First-principles data

Crystal & Symmetry & Case & Method & Remark & Result \\
\hline
LaY₃O₆ & R3 & - & DFT (r2SCAN) & - & lattice parameter a 5.893 angstrom; c-axis length 15.16 angstrom \\
Ta₃Re₃S₁₁Cl & P1 & dopants on nearby sites & rVV10 & doubtful: the average over energy may be far from the value at the Fermi level itself, and can even change the other way & density of states within about 0.4 eV of the Fermi energy 0.308 states/eV per atom \\
HfSnS₃Se & P1̄ & - & optB88-vdW & - & theoretical largest gap near E_F 0.537 eV; theoretical highest occupied to lowest unoccupied eigenvalue gap 0.537 eV \\
Fr3As & P63/mmc & (0001) surface, 11.3 Å film & v2-sregTM & - & theoretical E_gap 0.00 eV \\
Rh₂Cu₅ & P1̄ & neutral point defect V_Cu (next to 9 Cu and 3 Rh), in the copper-rich limit, using a cell of 28 atoms & optPBE-vdW & doubtful: it includes the strain energy of another functional's geometry & defect formation enthalpy ΔH_f 1.03 eV \\
CaRh₆Ge₃Sb & P6̄m2 & point defect Sn_Ge, 1 out of 9 & DFT (PBEsol) & - & substitution energy 0.53 eV \\
Ni₅Al & P6̄2m & (101̄0) surface, film thickness 7.4 Å & MACE-MPA-0 (machine-learned potential) & - & γ_surf 2.88 J/m² \\
W4MoS7Se3 & Cm & - & r2SCAN+D3(BJ) & - & hole effective mass m_h* harmonically averaged over directions 0.730 m_0 \\
Ti₄IrRh & P4/mmm & - & rSCAN & - & density of states within about 0.4 eV of the Fermi energy 0.527 states/eV per atom \\
VO₂(R) & - & point defect Sc_V, 1 out of 8 & HSEsol & - & density of states within about 0.4 eV of the Fermi energy 0.043 states/eV per atom; spin polarisation in the vicinity of the Fermi level 99.97 %; total magnetization of the cell 6 μB; largest local magnetic moment (spin contribution) 1.027 μB \\
Ag₄Sc₄CdIn₃Al₄ & Immm & - & PET-MAD-S 1.6 (machine-learned potential) & - & S-wave velocity of the polycrystalline material 2.484 km/s; Debye temperature from elastic constants 306.9 K \\
Sc₄PtNi₃ & R3̄m & (112̄0) surface, film thickness 6.7 Å & hybrid DFT (HSE06) & doubtful: it includes the strain energy of another functional's geometry & γ_surf 1.38 J/m² \\
Ca₂AuGa & P4/mmm & (110) surface, film thickness 7.6 Å & DFT (PBEsol) & - & γ_surf 0.79 J/m² \\
MgRu2Sn2 & P4/mbm & (100) surface, 11.2 Å film & DFT (PBEsol) & - & γ_surf 1.92 J/m² \\
KAgReCl₆ & P312 & - & r2SCANh & - & largest local magnetic moment (spin contribution) 2.567 μB \\
CaZrIr2Al & I-4m2 & (100) surface, 8.4 Å film & r2SCAN+SOC & - & density of states within about 0.2 eV of the Fermi energy 0.518 states/eV per atom \\
BeCuGaSe3 & Cm & (010) surface, 7.7 Å film & hybrid DFT (HSE06) & - & theoretical E_g^dir 2.629 eV \\
Sc₆Cu₂O & P2₁/c & neutral point defect V_O, cell size N_atoms = 36 & DFT (r2SCAN) & - & average outward movement of the atoms coordinating the defect site 0.028 angstrom; maximum host-atom displacement Δr_max 0.040 angstrom \\
PtZn₃ & Pmmn & point defect Au_Pt, 1 out of 8 & DFT (r2SCAN) & - & density of states within about 0.4 eV of the Fermi energy 0.260 states/eV per atom \\
Cs₂Lu₂Bi₂S & I4/mmm & neutral point defect V_S, cell size N_atoms = 35 & DFT (PBEsol) & - & density of states within about 0.4 eV of the Fermi energy 0.330 states/eV per atom \\
Bi5SbTe2S7 & Cm & - & MACE-MPA-0+D3(BJ) (machine-learned potential) & - & heat of formation -0.41 eV atom⁻¹ \\
SrHN & Cmcm & (001) surface, film thickness 8.1 Å & DFT (LDA) & - & ionization potential (IP) 2.94 eV \\
Pt₄Ag & R3̄m & (101̄1) surface, film thickness 9.5 Å & optPBE-vdW & - & density of states within about 0.2 eV of the Fermi energy 1.364 states/eV per atom \\
Cu₂CdGeSSe₃ & P1 & point defect Na_Cd, 1 out of 5 & optB86b-vdW & - & theoretical highest occupied to lowest unoccupied eigenvalue gap 0.000 eV \\
Nb₂Co₃Cu & R3̄m & neutral point defect Cu_Nb, cell size N_atoms = 24 & optB86b-vdW & - & density of states within about 0.4 eV of the Fermi energy 1.452 states/eV per atom; total magnetization of the cell 0.058 μB; largest local magnetic moment (spin contribution) 0.006 μB \\
Mn₃Fe₂Si₃ & P6₃/mcm & point defect Bi_Si, with 8.33% bismuth & PBEsol+DMFT & - & highest long-lived on-site d-electron moment in the paramagnetic (PM) phase 3.013 μB; largest instantaneous d-shell moment m_inst 3.297 μB \\
ZnInPS & R3m & (112̄0) surface, film thickness 12.0 Å & DFT (PBEsol) & - & ionization potential (IP) 5.49 eV \\
ordered GaAs₀.₅Sb₀.₅ & P1 & point defect Te_As (site 2 of 2), 1 out of 8 & DFT (r2SCAN) & - & lattice parameter a 4.229 angstrom; cell length b 7.289 angstrom; c-axis length 7.277 angstrom; average distance from the impurity site to the 4 nearest atoms 2.739 angstrom; change in cell volume per atom 2.901 % \\
Pd₇InSb₂ & I4/mmm & (100) surface, film thickness 8.0 Å & SOGGA & - & theoretical E_gap 0.00 eV \\
BaZn2Ga6 & P4/mmm & Li substituting for Ga (10-fold site), 1 in 24 & hybrid DFT (HSE06) & - & substitution energy -0.77 eV \\
Hg3STe2 & I-4m2 & As substituting for S, 1 in 5 & DFT (r2SCAN) & - & theoretical highest occupied to lowest unoccupied eigenvalue gap 0.000 eV \\
In₃Ga₃STe₅ & Cm & isolated sheet, 2L & HSE06+D3(BJ) & - & m_e* 0.30 m_0 \\